Computed values

At the ωB97X-D3(BJ) level, gaseous Rh(NH3)⁺ (triplet, cation of: amminerhodium) shows a Rh Hirshfeld charge of 0.67 e, a net Hirshfeld charge on coordinated NH₃ of 0.34 e, a spin population (Hirshfeld) of the rhodium atom of 1.95 and a spin population on the ammine ligand from Hirshfeld analysis of 0.05. According to ωB97X-D3(BJ), gaseous RhMe2 (name: dimethylrhodium) has a Rh Hirshfeld charge of 0.33 e, a Hirshfeld charge per methyl ligand of -0.17 e, a spin population (Hirshfeld) of the rhodium atom of 0.96 and a Hirshfeld fragment spin population per methyl ligand of 0.02. According to ωB97X-D3(BJ), gaseous Rh(Me-amd)(CO)2⁻ (doublet, anion of: dicarbonyl(N,N'-dimethylacetamidinato)rhodium) has a Rh Hirshfeld charge of 0.14 e, a Hirshfeld charge on the N,N'-dimethylacetamidinato ligand of -0.52 e, a Hirshfeld fragment charge of each CO ligand of -0.31 e, a spin population (Hirshfeld) of the rhodium atom of 0.44, a Hirshfeld spin population on the N,N'-dimethylacetamidinato ligand of 0.12 and a Hirshfeld spin population on each CO ligand of 0.22. According to ωB97X-D3(BJ), gaseous RhCl(CO)⁺ (doublet, cation of: carbonylchlororhodium) has a Rh Hirshfeld charge of 0.79 e, a Cl Hirshfeld charge of -0.04 e, a Hirshfeld partial charge on the carbonyl (CO) ligand of 0.24 e, a spin population (Hirshfeld) of the rhodium atom of 1.00, a spin population (Hirshfeld) of the chlorine atom of -0.02 and a Hirshfeld ρs(CO ligand) of 0.02. At the ωB97X-D3(BJ) level, gaseous RhCp(CO)(N2)⁺ (doublet, cation of: carbonyl(cyclopentadienyl)(dinitrogen)rhodium) shows a Rh Hirshfeld charge of 0.40 e, a Hirshfeld charge of the cyclopentadienyl ligand of 0.35 e, a Hirshfeld partial charge on the carbonyl (CO) ligand of 0.12 e, a Hirshfeld charge on the dinitrogen ligand of 0.14 e, a spin population (Hirshfeld) of the rhodium atom of 0.59 and a Cp spin population (Hirshfeld) of 0.31. According to ωB97X-D3(BJ), gaseous Rh(acac)(CO)⁺ (doublet, cation of: (acetylacetonato)(carbonyl)rhodium) has a Rh Hirshfeld charge of 0.68 e, a Hirshfeld charge on the acac ligand of 0.14 e, a Hirshfeld partial charge on the carbonyl (CO) ligand of 0.18 e, a spin population (Hirshfeld) of the rhodium atom of 0.97, a Hirshfeld spin population on the acetylacetonato ligand of 0.02 and a Hirshfeld ρs(CO ligand) of 0.00. At the ωB97X-D3(BJ) level, gaseous Rh(MeCp)(cod) (name: (1,5-cyclooctadiene)(methylcyclopentadienyl)rhodium) shows a Rh Hirshfeld charge of 0.35 e, a Hirshfeld charge on the MeCp ligand of -0.12 e and a Hirshfeld charge on the 1,5-cyclooctadiene ligand of -0.23 e. According to ωB97X-D3(BJ), gaseous Rh(CNMe)⁺ (triplet, cation of: (methyl isocyanide)rhodium) has a Rh Hirshfeld charge of 0.69 e, a Hirshfeld charge on the methyl isocyanide ligand of 0.31 e, a spin population (Hirshfeld) of the rhodium atom of 1.94 and a Hirshfeld spin population on the methyl isocyanide ligand of 0.06.